First-principles data

Q: What does r2SCAN meta-GGA give for LuSc₂CuO₆ (P-1, No. 2)?
A: The enthalpy of formation is -3.03 eV/atom.

Task: estimate the PBEsol+D3(BJ) result for the point defect Zn_{In} in ordered In₀.₅Ga₀.₅Se₀.₅Te₀.₅ (P6₃mc, No. 186) (1 in 8) (remark: doubtful).
Answer: net spin magnetization integrated over the cell 0.477 μ_B and largest on-site spin moment 0.018 μ_B